We ran DD-PBE0 on HSE06 geometries on Ca on Ga's site in wurtzite GaN (P63mc) (charge +1, spin 1, about Cs symmetry, nucleus: Ga with 4 N at 1.94 to 1.95 Å, 4.68 Å from the atom with the most spin, mean of 2 alike) (remark: the sign means little, as η is near 1) and found that its nuclear quadrupole coupling constant (NQCC) of gallium-69 is 4.85 MHz.